Calculated properties

We ran ωB97X-D3(BJ) on gaseous CoFCl⁺ (quintet, cation of: chlorofluorocobalt) and found that its internuclear separation R(Co–F) is 1.676 Å, its internuclear separation R(Co–Cl) is 2.013 Å and its bond angle ∠(Cl–Co–F) is 180 deg. When gaseous CoF2⁺ (quintet, cation of: cobalt difluoride) is calculated with ωB97X-D3(BJ), the Co–F distance (center to ligand) is 1.662 Å and the angle subtended at Co by two F atoms is 178 deg. We ran ωB97X-D3(BJ) on gaseous CoF2Cl⁻ (quartet, anion of: chlorodifluorocobalt) and found that its Co–F distance (center to ligand) is 1.838 Å, its internuclear separation R(Co–Cl) is 2.247 Å, its bond angle ∠(Cl–Co–F) is 119 deg and its angle subtended at Co by two F atoms is 122 deg. We ran ωB97X-D3(BJ) on gaseous CoFCl2⁻ (quartet, anion of: dichlorofluorocobalt) and found that its internuclear separation R(Co–F) is 1.826 Å, its Co–Cl distance (center to ligand) is 2.234 Å, its angle subtended at Co by two Cl atoms is 121 deg and its bond angle ∠(Cl–Co–F) is 119 deg. We ran ωB97X-D3(BJ) on gaseous CoF (name: cobalt monofluoride) (remark: a ground state's spin is unsure) and found that its internuclear separation R(Co–F) is 1.761 Å.